With GGA-PBEsol, we obtain for monoclinic Fe₂AgS₃ (P2₁/c) (remark: doubtful) a minimum interatomic distance of 2.103 Å.
With r²SCAN, we obtain for monoclinic RhIr₂Te₆ (C2/m) a minimum interatomic distance of 2.616 Å.